Calculated properties

RPBE gives a neutral missing germanium atom (site 2 of 2) in HfGe₂SiO₈ (P2, #3) (supercell size: 24 atoms) a calculated largest energy gap near the Fermi level of 2.485 eV and a calculated E_LUMO − E_HOMO of 0.000 eV.
Experimentally, ZnS0.5Te0.5 (alloy) has a band gap of 2.36 eV. PBE0@PBE predicts that Zn₂STe (R3m, #160) has a calculated largest energy gap near the Fermi level of 1.848 eV and a calculated E_LUMO − E_HOMO of 1.848 eV.